Simulation summary

At the HSE12 level, HgIn2TeSe3 (Cm, no. 8) shows a CBM effective mass of 0.13 m_0.
According to PBEsol, KScSSe (P3m1, no. 156) has an E_form of -1.61 eV per atom.
According to r2SCAN, BGaAl3As5 (Imm2) has a D_calc of 4.247 g/cm3, a mean nearest-neighbour distance of 2.369 Å, an a of 3.871 Å, a cell length b of 3.872 Å, a c lattice constant of 27.97 Å and a mean distance between the boron site and the 4 closest atoms of 2.240 Å.
According to SevenNet-l3i5+D3(BJ) (machine-learned potential), PNO2F6 (C2/m, no. 12) (at a pressure of 1 GPa) has an average volume per atom of 11.7 A^3/atom.
At the r2SCAN level, Pt4NbV3 (I4/mmm) shows an average volume per atom of 14.6 A^3/atom.
According to BEEF-vdW, ordered Mo0.5W0.5SSe (Cm, no. 8) has an alloy formation enthalpy from the Cm parent compounds MoSSe and WSSe of -2.38 meV atom⁻¹.
At the PET-OMAD-S+D3(BJ) (machine-learned potential) level, RbScPH (P6_3mc, no. 186) shows a bulk modulus B of 34 GPa.
According to r2SCAN, MoPt4 (I4/m, no. 87) (biaxial ε∥ = +0.5%, (001) plane) has an average volume per atom of 15.3 A^3/atom.